First-principles data

When potassium replacing gallium in β-gallium sesquioxide (charge -1, spin 1/2, on the Ga site with 6 O at a mean 2.00 Å, about C1 symmetry, nucleus: Ga with 6 O at 1.94 to 2.08 Å, 4.13 Å from the atom with the most spin) is calculated with HSE06 (remark: this charge is never the stable one; the isotropic part lacks core polarization), the smallest-magnitude principal value of the ⁶⁹Ga hyperfine tensor is -9.27 MHz, the middle principal value of A(⁶⁹Ga) by magnitude is -12.3 MHz and the ⁶⁹Ga A-tensor eigenvalue of largest magnitude is -12.6 MHz.